Computed values

Formula	Symmetry	Case	Theory	Calculated maximum bandgap in the neighbourhood of the Fermi energy [eV]	Calculated occupied-unoccupied gap [eV]	observed
ordered Ge1.5Si1.5N4	R3, #146	neutral nitrogen vacancy (next to 3 Si), 28 atoms/cell	SCAN	1.781	0.000	-
zirconium disulphide	-	neutral sulfur vacancy in a sheet, with -0.75% equibiaxial in-plane strain applied to a 36-atom cell	r²SCAN	1.492	0.000	-
ordered Ga0.5Al0.5As0.5Sb0.5	R3m, #160	neutral antisite aluminum on the gallium sublattice, 28 atoms/cell	PBE0	1.219	1.219	-
carborundum	Cmc21, #36	nitrogen incorporated on the carbon sublattice (site 1 of 2), 25% N doping, -1% biaxial strain in the (10-10) plane	r2SCAN+rVV10	1.810	0.000	undoped SiC (6H): band gap = 3.0 eV (indirect, approximate)